Calculated properties

Calculations on KBa3Sr4Ir4Ta4O24 [P-42m] with r2SCAN yield a magnetic moment of 0.00 μB per atom.
Calculations on TaS2Cl2 [C2/m, no. 12] with r2SCAN yield a crystal density of 4.58 g cm⁻³, a ΔE vs. competing phases of 31 meV atom⁻¹ and an energy of cohesion of 4.48 eV/atom.
Calculations on the (100) surface of CoSi4 [I4/mmm] (no spin) with r2SCAN yield a surface formation energy of 1.29 J/m2.
Calculations on CsNb3O8 [Pnma, no. 62] with HSE06 yield a formation enthalpy of -2.69 eV/atom.